Calculated properties

PBE+D3(BJ) run on tungsten disulfide (WS2) in P63/mmc, +2% biaxial strain in the (0001) plane, other dimensions held finished: mean NN distance = 2.421 angstrom, minimum distance from S to its nearest neighbors = 2.421 angstrom, first-shell S bond distance (max.) = 2.421 angstrom
DFT-r2SCAN run on VWSe4, 2D form, on the lattice of NbWSe4 finished: mean NN distance = 2.517 angstrom, distance between the outermost atomic planes = 3.176 angstrom, average of the 6 shortest interatomic distances from the V site = 2.512 angstrom
DFT-PBE run on Ge3Si13 in Cm, +2% uniaxial strain along [100], other dimensions held finished: mean NN distance = 2.394 angstrom, minimum distance from Si to its nearest neighbors = 2.372 angstrom, first-shell Si bond distance (max.) = 2.457 angstrom
DFT-PBEsol run on AlFeP2S6, 2D form, +1.2% uniaxial strain along a shortest lattice vector finished: mean NN distance = 2.144 angstrom, distance between the outermost atomic planes = 3.008 angstrom, minimum distance from Fe to its nearest neighbors = 2.449 angstrom, first-shell Fe bond distance (max.) = 2.470 angstrom, transverse in-plane strain ε_trans = -0.372 %
DFT-PBE run on KGaF4 in I4/mcm (remark: doubtful) finished: mean NN distance = 1.986 angstrom, unit cell dimension a = 5.667 angstrom, unit-cell parameter c = 11.93 angstrom, average of the 4 shortest interatomic distances from the Ga site = 1.838 angstrom
DFT-PBEsol run on MnHg2S3 in I-4m2, +1.5% biaxial strain in the (100) plane, other dimensions held finished: mean NN distance = 2.467 angstrom, minimum distance from Mn to its nearest neighbors = 2.376 angstrom, first-shell Mn bond distance (max.) = 2.380 angstrom
DFT-PBEsol run on NbRu3Al2 in Cmmm, +3.6% uniaxial strain along [001], other dimensions held finished: mean NN distance = 2.643 angstrom, minimum distance from Nb to its nearest neighbors = 2.669 angstrom, first-shell Nb bond distance (max.) = 2.670 angstrom
DFT-PBEsol run on AlCo6InN2 in P4/mmm, on the lattice of ScCo6InN2 finished: mean NN distance = 2.043 angstrom, average of the 12 shortest interatomic distances from the Al site = 2.623 angstrom
DFT-PBE run on Na5LiS6 in Amm2, -2.25% biaxial strain in the (001) plane, other dimensions held finished: mean NN distance = 2.486 angstrom, minimum distance from Li to its nearest neighbors = 2.760 angstrom, first-shell Li bond distance (max.) = 2.777 angstrom
DFT-PBE run on KBiTe2 in R-3m, on the lattice of TlBiTe2 finished: mean NN distance = 3.242 angstrom, average of the 6 shortest interatomic distances from the K site = 3.478 angstrom
PBE+D3(BJ) run on AgGaSSe in P3m1, on the lattice of InGaSSe finished: mean NN distance = 2.449 angstrom, average of the 4 shortest interatomic distances from the Ag site = 2.462 angstrom
PBE+D3(BJ) run on Ga4N3P in P3m1 finished: mean NN distance = 2.028 angstrom, unit cell dimension a = 3.210 angstrom, average of the 3 shortest interatomic distances from the Ga site = 2.028 angstrom